Calculated properties

When the (001) face of orthorhombic barium cuprate [Cmcm] (BaCuO2-terminated, with BaCuO2, pattern: 1 of 2 that end so beneath, from the bulk band edges) is calculated with HSE06, the valence band maximum below the vacuum level is 4.1 eV.